At the HSE06 on r2SCAN geometries level, germanium interstitial at the Lomer edge dislocation in Si (space group Fd-3m) (Burgers vector 1/2⟨110⟩, line along ⟨110⟩, glide plane (001), core structure: 5/7 ring, one defect per 15.4 Å of line) (remark: the same calculation in r2SCAN missed its lab check; the crystal between the cell's cores is strongly sheared) shows an Eb to the dislocation (Eb > 0 attractive), EF − E_VBM = 0.23 eV of 1.69 eV and an Eb to the dislocation (Eb > 0 attractive), EF − E_VBM = 0.93 eV of 2.68 eV.

According to dielectric-dependent r2SCAN hybrid on r2SCAN geometries, titanium on the aluminum sublattice at a threading screw dislocation with b = [0001] in AlN (space group P63mc) (screw dislocation, b = [0001], line parallel to b, lowest-energy core configuration found, 1 defect per 10.0 Å of dislocation length) (remark: the same calculation in r2SCAN missed its lab check in Si) has a defect–dislocation interaction energy at EF = Eg/2 above the VBM, attraction counted as positive, charge 0 at the core and +1 in bulk of 1.49 eV.

According to DFT (r2SCAN), gallium on the indium sublattice at the P-core 90° Shockley partial dislocation in InP (space group F-43m) (Burgers vector 1/6⟨112⟩, line along ⟨110⟩, glide plane (111), core structure: glide set, with the double-period reconstruction, one defect per 16.7 Å of line) (remark: this method missed its lab check in Si) has an Eb to the dislocation (Eb > 0 attractive), EF − E_VBM = 0.49 eV of 0.19 eV and an Eb to the dislocation (Eb > 0 attractive), EF − E_VBM = 1.03 eV of 0.19 eV.

According to dielectric-dependent r2SCAN hybrid on r2SCAN geometries, Bi on As's site at the Ga core of the perfect 60° dislocation in GaAs (space group F-43m) (Burgers vector 1/2⟨110⟩, line along ⟨110⟩, glide plane (111), core structure: glide set, with a 5/7 ring and a single period, one defect per 16.0 Å of line) (remark: the same calculation in r2SCAN missed its lab check in Si) has a defect–dislocation binding energy for q = 0, positive for attraction of 0.82 eV.

According to DFT (r2SCAN), interstitial N at the C core of the Lomer edge dislocation in SiC (space group F-43m) (Burgers vector 1/2⟨110⟩, line along ⟨110⟩, glide plane (001), core structure: 5/7 ring, one defect per 12.3 Å of line) (remark: this method missed its lab check in Si; may be much too strong, as the cell's other dislocations add to the shear; the core shifts or is rebuilt, so it depends on the defects' spacing; the crystal between the cell's cores is strongly sheared) has an Eb to the dislocation (Eb > 0 attractive), EF − E_VBM = 0.34 eV of 3.37 eV and an Eb to the dislocation (Eb > 0 attractive), EF − E_VBM = 1.66 eV of 3.50 eV.

At the HSE06 on r2SCAN geometries level, In_Ga substitutional defect in the Ga core of a pure-edge Lomer dislocation in GaP (space group F-43m) (Burgers vector 1/2⟨110⟩, line along ⟨110⟩, glide plane (001), core structure: 5/7 ring, one defect per 15.4 Å of line) (remark: the same calculation in r2SCAN missed its lab check in Si; the crystal between the cell's cores is strongly sheared) shows a defect–dislocation binding energy for q = 0, positive for attraction of 0.51 eV.

According to dielectric-dependent r2SCAN hybrid on r2SCAN geometries, Cu replacing Ga at an edge-type threading dislocation with an a-type Burgers vector in GaN (space group P63mc) (Burgers vector 1/3⟨11-20⟩, line along [0001], glide plane (1-100), core structure: 5/7 ring, one defect per 10.4 Å of line) (remark: the same calculation in r2SCAN missed its lab check in Si) has a binding energy of the defect to the dislocation, positive for attraction, Fermi level 51% of the way from VBM to CBM, charge state 0 at the core vs -1 in the bulk of 2.39 eV.